formula; case; functional; specific surface energy [J m-2]
GaTa2C MAX phase; (10-11) slab; r²SCAN; 2.3